Simulation summary

According to PBE, trigonal PbSbAsO6 [P312, trigonal] has a directionally averaged hole effective mass (harmonic mean) of 0.674 m_0, a Voigt–Reuss–Hill shear modulus of 47.47 GPa, an E_VRH of 123.4 GPa, a highest Gamma-point phonon wavenumber of the calculated cell of 653.5 1/cm, a ΔH_mix relative to PbSb2O6 (P-31m) and PbAs2O6 (P-31m) of 12.95 meV per atom and a Poisson's ratio (Voigt–Reuss–Hill average) of 0.300.
At the PBE level, tetragonal ordered Ga0.2Al0.8P [I-4, tetragonal] shows a directionally averaged hole effective mass (harmonic mean) of 0.326 m_0.